DFT results

Calculations on the lithium interstitial paired with zirconium substituting for silicon in α-quartz SiO2 (charge +1, atom: Zr with 4 O at 1.91 to 1.99 Å, part of the defect) with PBEsol ΔSCF on r2SCAN geometries (remark: such values missed their lab check, which had only other elements) yield a Zr 3d core-level binding energy shift relative to substitutional Zr on the Si site in charge state 0 of 1.25 eV. With RPBE//r2SCAN+rVV10, we obtain for the removal of one surface atom as HfCl4(g) on initially bare amorphous HfO2, after replacing 5.0 O per nm² by 2 Cl each (1.20 nm² cell) (remark: not checked against measurements; a rebuilt layer, which a real surface needn't reach; an upper bound; one patch of a glass that a learned potential made) a removal energy of the most easily removed site found, with surface species providing any ligands of -0.13 eV. Calculations on Nb2AlC MAX phase (monocrystalline with (10-10) top facet, current flow along [-12-10], zero surface specularity) with r2SCAN + a Boltzmann size-effect model (remark: not checked against measurements; its bulk resistivity comes from a calculation that missed its lab check) yield a thin-film resistivity at 295 K and 5 nm thickness of 20.3 uOhm cm, a thin-film resistivity at 295 K and 10 nm thickness of 16.5 uOhm cm and a thin-film resistivity at 295 K and 20 nm thickness of 14.2 uOhm cm. Calculations on a surface Ti atom (bonded to 6 Si, and to F and N of the adsorbate; 0.1 Å above the adsorbate-free surface's top heavy atom) beside reacted NF3 (split into N (on Si and Ti), F (on Si) and 2 × F (on Ti)) on bare (001) surface of C54-TiSi2 (0.64 nm⁻² coverage) with PBEsol ΔSCF on r2SCAN+rVV10 geometries (remark: its lab check passed, but had no case like this; the thin slab distorts; the surface is metastable, as it has a lower form; other products may be lower) yield an E_B(Ti 2p3/2) − E_B(substrate Ti 2p3/2) of 1.22 eV. With scalar-relativistic PBE0, we obtain for an isolated pair of neutral B and In atoms (lowest electronic state found, classical scattering by the repulsive part of the potential, by centre-of-mass energy) (remark: not checked against measurements) a momentum-transfer cross section at 100 eV of 2.56 Å², a momentum-transfer cross section at 300 eV of 1.44 Å², a momentum-transfer cross section at 1000 eV of 0.671 Å² and a momentum-transfer cross section at 3000 eV of 0.285 Å². Calculations on cleavage along a (0001) plane doped with Ti at Co sites in Co (space group No. 194) (Ti coverage 4.78 atoms nm⁻² or 1 per 4 primitive 1×1 cells, no net cell charge, cleavage through a 1.98 Å interlayer gap, Ti on the relaxed free surface after separation) with PBEsol yield an electron work function (of the face with Ti) of 4.7 eV. With optB88-vdW//rev-vdW-DF2, we obtain for CH3CHCHCH2 on the (10-15) surface of ruthenium (remark: the same calculation in rev-vdW-DF2 missed its lab check) a ΔE_f [CH4(g)/H2(g) reference] of 1.55 eV. Calculations on the SnS2/Ga2S3 heterobilayer with polar α-In2Se3-type Ga2S3 (1×1 on 1×1 supercell, polar layer strained to match, polarization pointing away from SnS2, which sits on the sixfold-coordinated side) with HSE06 on r2SCAN+rVV10 geometries (remark: not checked against measurements) yield a computed band gap E_g of 2.4 eV.